Calculations on the (110) surface plane of MgPd5Ag4 [P4/mmm, tetragonal] (4.5 Å thin film) with r2SCAN yield an E_surf of 1.2 J m⁻². With vdW-DF2, we obtain for the (010) surface plane of TiCoSi [P21/m, monoclinic] (7.3 Å thin film) (remark: doubtful: it includes the strain energy of another functional's geometry) an E_surf of 2.1 J m⁻². With r2SCAN, we obtain for the (110) surface of FeCo2Ni2 [I4mm] (5.2 Å film) an E_surf of 2.5 J m⁻². With rev-vdW-DF2, we obtain for the (100) surface plane of SrAs [Immm, orthorhombic] (9.1 Å thin film) (remark: doubtful: it includes the strain energy of another functional's geometry) an E_surf of 0.8 J m⁻². With r2SCAN, we obtain for the (11-20) surface plane of TiNb3C2P2 [P3m1, trigonal] (8.1 Å thin film) an E_surf of 2.6 J m⁻². Calculations on the (110) surface of Mg2La3In [P4/mmm] (5.5 Å film) with r2SCAN+rVV10 yield an E_surf of 0.9 J m⁻². Calculations on the (010) surface of HgZnSe2 [Cm] (6.2 Å film) with SG4 (remark: doubtful: it includes the strain energy of another functional's geometry) yield an E_surf of 0.3 J m⁻². Calculations on the (100) surface plane of ordered Cd0.6Zn0.4S [C2, monoclinic] (17.9 Å thin film) with HSE06 yield an E_surf of 0.8 J m⁻². Calculations on the (100) surface plane of TlPbBr3 [Cmcm, orthorhombic] (8.7 Å thin film) with r2SCAN+rVV10 (remark: doubtful: it includes the strain energy of another functional's geometry) yield an E_surf of 0.3 J m⁻². Calculations on the (101) surface plane of Mg2Pd [I4/mcm, tetragonal] (8.4 Å thin film) with r2SCAN+SOC (remark: doubtful: it includes the strain energy of another functional's geometry) yield an E_surf of 1.1 J m⁻². With PBEsol, we obtain for the (111) surface plane of WIr3 [Pm-3m, cubic] (6.7 Å thin film) an E_surf of 2.8 J m⁻². With LDA, we obtain for the (110) surface of HfPt2Au [P4/mmm] (4.9 Å film) (remark: doubtful: it includes the strain energy of another functional's geometry) an E_surf of 1.6 J m⁻². With r2SCAN, we obtain for the (110) surface plane of Cs3Au2Br [P4/mmm, tetragonal] (11.9 Å thin film) an E_surf of 0.2 J m⁻². Calculations on the (100) surface plane of RbLiWO4 [I-4, tetragonal] (11.5 Å thin film) with r2SCAN yield an E_surf of 0.3 J m⁻². With MS-B86bl, we obtain for the (110) surface plane of AgInSn2 [P4/mmm, tetragonal] (9.3 Å thin film) (remark: doubtful: it includes the strain energy of another functional's geometry) an E_surf of 0.4 J m⁻². Calculations on the (100) surface plane of SrCo2Ga2 [P4/nmm, tetragonal] (10.4 Å thin film) with MACE-MPA-0 (machine-learned potential) yield an E_surf of 1.0 J m⁻². With PBEsol, we obtain for the (11-20) surface plane of ZrAgAl [P63/mmc, hexagonal] (6.8 Å thin film) an E_surf of 1.7 J m⁻². With r2SCAN+rVV10, we obtain for the (11-20) surface plane of BaLaTe2 [R-3m, rhombohedral] (4.6 Å thin film) an E_surf of 0.7 J m⁻². With MS1, we obtain for the (110) surface plane of Y2ScRh3 [P4/mmm, tetragonal] (9.3 Å thin film) (remark: doubtful: it includes the strain energy of another functional's geometry) an E_surf of 1.5 J m⁻². With MS-PBEl, we obtain for the (110) surface plane of ZrNbMn2 [Fm-3m, cubic] (8.7 Å thin film) (remark: doubtful: it includes the strain energy of another functional's geometry) an E_surf of 2.4 J m⁻². Calculations on the (010) surface plane of YScInN3 [Pmmn, orthorhombic] (11.8 Å thin film) with LDA (remark: doubtful: it includes the strain energy of another functional's geometry) yield an E_surf of 1.2 J m⁻². Calculations on the (100) surface plane of VRh [Cmmm, orthorhombic] (14.4 Å thin film) with HISS (remark: doubtful: it includes the strain energy of another functional's geometry) yield an E_surf of 3.3 J m⁻². With PBEsol, we obtain for the (001) surface plane of CaGaAl2 [Pnma, orthorhombic] (11.3 Å thin film) an E_surf of 1.0 J m⁻². Calculations on the (010) surface plane of V3W3Mo2 [Immm, orthorhombic] (10.9 Å thin film) with vdW-DF3-opt2 (remark: doubtful: it includes the strain energy of another functional's geometry) yield an E_surf of 3.3 J m⁻². Calculations on the (010) surface plane of TiFeSi [Pnma, orthorhombic] (7.7 Å thin film) with PBEsol+SOC yield an E_surf of 2.9 J m⁻². Calculations on the (010) surface of IrSb2 [P21/c] (6.6 Å film) with MACE-MPA-0+D3(BJ) (machine-learned potential) yield an E_surf of 1.4 J m⁻². Calculations on the (11-20) surface plane of CaMgAu2 [R-3m, rhombohedral] (4.7 Å thin film) with HSE06 (remark: doubtful: it includes the strain energy of another functional's geometry) yield an E_surf of 0.8 J m⁻². Calculations on the (100) surface plane of Ir8Rh [I4/mmm, tetragonal] (16.2 Å thin film) with r2SCAN+SOC (remark: doubtful: it includes the strain energy of another functional's geometry) yield an E_surf of 3.2 J m⁻². Calculations on the (11-20) surface plane of Nb2CuC [P63/mmc, hexagonal] (7.8 Å thin film) with PET-OMat-S (machine-learned potential) yield an E_surf of 2.1 J m⁻². Calculations on the (010) surface plane of PtAgO2 [C2/m, monoclinic] (7.7 Å thin film) with HSE06 (remark: doubtful: it includes the strain energy of another functional's geometry) yield an E_surf of 2.1 J m⁻². With r2SCAN, we obtain for the (010) surface plane of Sr2Pt2InSn3 [Cm, monoclinic] (4.4 Å thin film) an E_surf of 0.9 J m⁻². Calculations on the (010) surface plane of SrPdNiGa5 [Imm2, orthorhombic] (10.7 Å thin film) with BEEF-vdW (remark: doubtful: it includes the strain energy of another functional's geometry) yield an E_surf of 1.0 J m⁻².